- AgCuLaY (P4mm): HISS theoretical E$_{gap}$ 0.00 eV
- CoNi$_{2}$, thin film exposing the (001) face, about 12 Å thick ({111} on the underlying cubic axes), with Pt for the outermost Ni: PBEsol+DMFT maximum dynamically screened moment of a d shell in the paramagnetic state 1.315 Bohr magnetons, largest equal-time local magnetic moment of any d shell 1.770 Bohr magnetons, quasiparticle mass renormalization 2.504